Li2MgGeS4 (space group I-4), S_Ge⁰ center, calculated in a cell of 32 atoms; HSE06 hybrid DFT; mean radial shift ⟨Δr⟩ of the defect's first neighbours (negative if inward): 0.055 Å; largest displacement of a host atom: 0.059 Å
magnesium manganese fluoride (MgMnF4) (space group C2/c); PET-OMat-S (machine-learned potential); Hill shear modulus: 35.16 GPa; VRH-averaged elastic modulus E: 91.60 GPa; ν (Hill average): 0.303; longitudinal acoustic velocity (polycrystalline average): 5.891 km/s; transverse wave speed cT in a polycrystalline solid: 3.134 km/s; Debye temperature (elastic): 455.4 K
PtPd4Cu3 (space group Pmma), neutral Pd-on-Pt antisite, 32-atom cell, from the pure elements; mBEEF (remark: doubtful: it includes the strain energy of another functional's geometry); ΔEf: 0.13 eV
intermetallic WFeIr6 (space group P4/mmm), Pt_Ir center (site 2 of 2), 1 of 24 replaced; HSE06 hybrid DFT; electronic density of states near the Fermi level (within about 0.4 eV): 0.388 states/eV per atom; net μ_spin per cell: 0.000 μ_B; largest single-site spin moment (m_max): 3.747 μ_B
RhZnSb (space group F-43m), (110) surface, 12.8 Å film; HSE06 hybrid DFT; theoretical bandgap energy: 0.00 eV
Mo4InGeC2 (space group P-6m2); PET-OMat-S (machine-learned potential); Hill shear modulus: 80.56 GPa; VRH-averaged elastic modulus E: 209.9 GPa; elastic tensor component C11: 251.5 GPa; elastic tensor component C12: 109.8 GPa; elastic tensor component C13: 145.8 GPa; elastic tensor component C33: 311.9 GPa
Hf4ZnInN2 (space group P-6m2), neutral Hf-on-In antisite, 32-atom cell; DFT-LDA; electronic density of states near the Fermi level (within about 0.4 eV): 0.459 states/eV per atom
CsAgCl2 (space group P4/nmm), neutral Ag vacancy, 32-atom cell, from the pure elements; r2SCAN meta-GGA; ΔEf: 0.97 eV
CsOsNO3 (space group Pnma), (010) slab, 3.6-Å-thick slab; HISS+SOC; theoretical bandgap energy: 5.19 eV
intermetallic Zr5AlSn3 (space group P63/mcm), Pb_Al center, 1 of 4 replaced; r2SCAN meta-GGA; electronic density of states near the Fermi level (within about 0.4 eV): 0.602 states/eV per atom
InGa3N4 (space group P3m1), Cd substituting for Ga (site 3 of 6), 1 in 18; r²SCAN+D3(BJ) (remark: doubtful: it includes the strain energy of another functional's geometry); energy of substitution: 3.58 eV
IrSn (space group P-3m1), Zn substituting for Sn, 1 in 18; MACE-MPA-0 (machine-learned potential); energy of substitution: 1.08 eV
zinc molybdenum fluoride (ZnMoF6) (space group C2/m), two-dimensional structure, 2-layer stack; r²SCAN+rVV10; magnetization M: 0.25 Bohr magnetons per atom
intermetallic Au4CuGa (space group Cmmm), (010) slab, 16.3-Å-thick slab; HSE06 hybrid DFT; work function φ: 4.79 eV
Re6Cl17F (space group Cm); rVV10; theoretical E_LUMO − E_HOMO: 0.758 eV
intermetallic Sc4RhPd2Ga (space group R-3m), (10-10) slab, 6.7-Å-thick slab; HSE06 hybrid DFT; theoretical bandgap energy: 0.00 eV
strontium indium phosphide (SrInP) (space group P4/nmm), (100) slab, 10.7-Å-thick slab; r2SCAN meta-GGA; work function φ: 3.59 eV
intermetallic Mn2Au3Al (space group P4mm); MS0; electronic density of states near the Fermi level (within about 0.4 eV): 0.298 states/eV per atom; spin polarization P close to the Fermi level: -4.39 %; largest single-site spin moment (m_max): 4.188 μ_B
scandium iridium oxide (Sc3IrO6) (space group R-3), Y_Sc center, 1 of 12 replaced; HSE06 hybrid DFT (remark: doubtful: it includes the strain energy of another functional's geometry); energy of substitution: 0.08 eV
Po2As2Se (space group C2/m); PET-MAD-S 1.6+D3(BJ) (machine-learned potential); cell volume per atom: 27.3 Å^3/atom
In6NP5 (space group Pmm2), Sn substituting for In (site 4 of 4), 1 in 12; r²SCAN+rVV10 (remark: doubtful); energy of substitution: 0.87 eV
intermetallic Gd2Pd2In (space group P4/mbm); r2SCAN meta-GGA; electronic density of states near the Fermi level (within about 0.2 eV): 0.602 states/eV per atom; spin polarization P close to the Fermi level: 15.84 %; largest single-site spin moment (m_max): 7.134 μ_B
intermetallic YRu4Sn6 (space group I-42m); HSE06 hybrid DFT; electronic density of states near the Fermi level (within about 0.4 eV): 0.457 states/eV per atom
GaGeSe (space group R-3m); r²SCAN+D3(BJ); mh* (harmonic average over directions): 0.178 m₀